r2SCAN gives Ti2TaCu6 [P6/mmm] (pressure: 1.5 GPa) a volume of 13 Å³ per atom.
WC gives silver tetracyanoborate [P-43m] a volume of 19 Å³ per atom.
PET-OMat-S (machine-learned potential) gives Cs2PbHgCl6 [I4/mmm] a volume of 34 Å³ per atom.
MACE-MPA-0 (machine-learned potential) predicts that B20 PtAl (+1.5% axial strain in the [110] direction) has a volume of 15 Å³ per atom.
rVV10 gives NdOI [P4/nmm] a volume of 25 Å³ per atom.
SevenNet-l3i5 (machine-learned potential) gives UMo4C4 [I4/m] a volume of 12 Å³ per atom.
SevenNet-l3i5 (machine-learned potential) predicts that Mn2IrCo2PdAl2 [Pmmm] has a volume of 13 Å³ per atom.
HSE06+D3 gives SiH2ClI [Pna21] a volume of 26 Å³ per atom.